First-principles data

PBE0-D3(BJ) on r2SCAN+rVV10 geometries gives one Ne atom in Zr₂Al₂O₇ glass (at one cell's bottleneck, in a ring of 4 Al, 1 Zr and 5 O atoms, centred 1.46 Å from the nearest atom of the undisturbed glass, closest contact Ne to O 2.18 Å) (remark: not checked against measurements; a learned potential made the glass; bonds of the glass change) an activation energy of permeability (peak of the lowest-barrier path across the glass, gas-phase reference) of 2.72 eV and a diffusion barrier (highest point on the lowest-barrier path through the glass, relative to the lowest-energy site) of 2.29 eV. r2SCAN+rVV10 predicts that one CH4 molecule in amorphous TiSi2O6 (at one cell's bottleneck, in a ring of 1 Ti, 5 Si and 6 O atoms, centred 1.81 Å from the nearest atom of the undisturbed glass, closest contact H to O 2.07 Å) (remark: not checked against measurements; a learned potential made the glass) has an activation energy of permeability (peak of the lowest-barrier path across the glass, gas-phase reference) of 1.84 eV, a diffusion barrier (highest point on the lowest-barrier path through the glass, relative to the lowest-energy site) of 2.17 eV and a zero-point contribution to the permeation barrier of 0.17 eV. PBE0-D3(BJ) on r2SCAN+rVV10 geometries predicts that one H2 molecule in Sc₂O₃ glass (remark: not checked against measurements; a learned potential made the glass; for the intact gas, which may also react with the glass; in some cells the top is approximate, as no saddle converged, or a lower path may be missing) has a median activation energy of permeability for 5 model cells (peak of the lowest-barrier path across the glass, gas-phase reference) of 1.83 eV and a migration barrier from the lowest-energy site to the highest saddle point on the most favorable path through the glass, median across 5 simulation cells of 1.39 eV. rev-vdW-DF2 on r2SCAN+rVV10 geometries predicts that one NH3 molecule in GeSe₂ glass (at one supercell's bottleneck, with a closest H–Se contact of 2.62 Å and its centre 2.15 Å from the nearest atom of the empty host) (remark: not checked against measurements; a learned potential made the glass; one of the path's saddles is unconfirmed, so the barrier may be too low; a lower path may be missing) has an activation energy of permeability (peak of the lowest-barrier path across the glass, gas-phase reference) of 0.22 eV and a diffusion barrier (highest point on the lowest-barrier path through the glass, relative to the lowest-energy site) of 1.11 eV. rev-vdW-DF2 on r2SCAN+rVV10 geometries predicts that one Kr atom in Ga₂O₃ glass (at one cell's bottleneck, in a ring of 5 Ga and 5 O atoms, centred 1.58 Å from the nearest atom of the undisturbed glass, closest contact Kr to Ga 2.58 Å) (remark: not checked against measurements; a learned potential made the glass; bonds of the glass change; a lower path may be missing) has an activation energy of permeability (peak of the lowest-barrier path across the glass, gas-phase reference) of 4.44 eV and a diffusion barrier (highest point on the lowest-barrier path through the glass, relative to the lowest-energy site) of 2.52 eV. PBE0-D3(BJ) on r2SCAN+rVV10 geometries gives one Ar atom in SiN:H (Si-rich, amorphous, H content 13 at.%, model Si₅₂N₅₆H₁₆) (at one cell's bottleneck, in a ring of 8 Si and 5 N atoms, centred 1.39 Å from the nearest atom of the undisturbed glass, closest contact Ar to H 2.13 Å) (remark: not checked against measurements; the glass is a bond-switching model) an activation energy of permeability (peak of the lowest-barrier path across the glass, gas-phase reference) of 3.14 eV and a diffusion barrier (highest point on the lowest-barrier path through the glass, relative to the lowest-energy site) of 3.16 eV. r2SCAN on r2SCAN+rVV10 geometries predicts that one triplet O2 molecule in amorphous MgSiO3 (at one cell's bottleneck, in a ring of 4 Mg, 2 Si and 6 O atoms, centred 1.98 Å from the nearest atom of the undisturbed glass, closest contact O to Mg 2.11 Å) (remark: not checked against measurements; a learned potential made the glass; bonds of the glass change; the search can miss sites where the gas takes an electron or reacts; counted from a lower form of the glass; the gas is partly an ion, which semilocal DFT favours) has an activation energy of permeability (peak of the lowest-barrier path across the glass, gas-phase reference) of 2.31 eV and a diffusion barrier (highest point on the lowest-barrier path through the glass, relative to the lowest-energy site) of 2.35 eV. r2SCAN on r2SCAN+rVV10 geometries gives one N2 molecule in CaMgSi₂O₆ glass (at one cell's bottleneck, in a ring of 1 Ca, 1 Mg, 4 Si and 6 O atoms, centred 1.71 Å from the nearest atom of the undisturbed glass, closest contact N to Ca 2.47 Å) (remark: not checked against measurements; a learned potential made the glass; bonds of the glass change) an activation energy of permeability (peak of the lowest-barrier path across the glass, gas-phase reference) of 2.22 eV and a diffusion barrier (highest point on the lowest-barrier path through the glass, relative to the lowest-energy site) of 1.42 eV. r2SCAN on r2SCAN+rVV10 geometries gives one Ar atom in amorphous Hf2Si2O5N2 (at one cell's bottleneck, in a ring of 3 Hf, 1 Si, 3 N and 1 O atoms, centred 2.22 Å from the nearest atom of the undisturbed glass, closest contact Ar to N 2.50 Å) (remark: not checked against measurements; a learned potential made the glass) an activation energy of permeability (peak of the lowest-barrier path across the glass, gas-phase reference) of 3.70 eV and a diffusion barrier (highest point on the lowest-barrier path through the glass, relative to the lowest-energy site) of 3.24 eV. r2SCAN+rVV10 predicts that one H2 molecule in La₂Si₂O₇ glass (at one cell's bottleneck, in a ring of 2 La, 3 Si and 5 O atoms, centred 0.85 Å from the nearest atom of the undisturbed glass, closest contact H to O 2.03 Å) (remark: not checked against measurements; a learned potential made the glass; bonds of the glass change) has an activation energy of permeability (peak of the lowest-barrier path across the glass, gas-phase reference) of 1.03 eV, a diffusion barrier (highest point on the lowest-barrier path through the glass, relative to the lowest-energy site) of 1.15 eV and a zero-point contribution to the permeation barrier of 0.17 eV. rev-vdW-DF2 on r2SCAN+rVV10 geometries gives one H2 molecule in SnO₂ glass (remark: not checked against measurements; a learned potential made the glass; for the intact gas, which may also react with the glass; in some cells a lower path may be missing) a median activation energy of permeability for 5 model cells (peak of the lowest-barrier path across the glass, gas-phase reference) of 2.04 eV and a migration barrier from the lowest-energy site to the highest saddle point on the most favorable path through the glass, median across 5 simulation cells of 1.61 eV. rev-vdW-DF2 on r2SCAN+rVV10 geometries predicts that one NO molecule in amorphous SiBCN with 8% H (modelled as Si28B24N54C8H10) (remark: not checked against measurements; the glass is a bond-switching model; the search can miss sites where the gas takes an electron or reacts; for the intact gas, which may also react with the glass; may be too low, as a cell with no path isn't counted; in some cells what the saddle joins is unconfirmed, or the barrier is only a lower bound for its path, or the top is approximate, as no saddle converged) has a median activation energy of permeability for 4 model cells (peak of the lowest-barrier path across the glass, gas-phase reference) of 0.79 eV. rev-vdW-DF2 on r2SCAN+rVV10 geometries gives one Ar atom in GeSe glass (at one cell's bottleneck, in a ring of 11 Ge and 5 Se atoms, centred 1.83 Å from the nearest atom of the undisturbed glass, closest contact Ar to Se 3.00 Å) (remark: not checked against measurements; a learned potential made the glass; the top is approximate, as no saddle converged) an activation energy of permeability (peak of the lowest-barrier path across the glass, gas-phase reference) of 1.41 eV and a diffusion barrier (highest point on the lowest-barrier path through the glass, relative to the lowest-energy site) of 1.20 eV. PBE0-D3(BJ) on r2SCAN+rVV10 geometries gives one He atom in As₂Se₃ glass (remark: not checked against measurements; a learned potential made the glass; in some cells a lower path may be missing, or the top is approximate, as no saddle converged) a median activation energy of permeability for 5 model cells (peak of the lowest-barrier path across the glass, gas-phase reference) of 0.42 eV and a migration barrier from the lowest-energy site to the highest saddle point on the most favorable path through the glass, median across 5 simulation cells of 0.42 eV. rev-vdW-DF2 on r2SCAN+rVV10 geometries gives one H2 molecule in amorphous HfAl2O5 (at one cell's bottleneck, in a ring of 3 Al, 2 Hf and 5 O atoms, centred 1.59 Å from the nearest atom of the undisturbed glass, closest contact H to O 1.93 Å) (remark: not checked against measurements; a learned potential made the glass; bonds of the glass change; for the intact gas, which may also react with the glass) an activation energy of permeability (peak of the lowest-barrier path across the glass, gas-phase reference) of 2.03 eV and a diffusion barrier (highest point on the lowest-barrier path through the glass, relative to the lowest-energy site) of 1.62 eV. r2SCAN on r2SCAN+rVV10 geometries gives one Kr atom in amorphous Al2SiO5 (remark: not checked against measurements; a learned potential made the glass; in some cells one of the path's saddles is unconfirmed, so the barrier may be too low) a median activation energy of permeability for 5 model cells (peak of the lowest-barrier path across the glass, gas-phase reference) of 3.91 eV.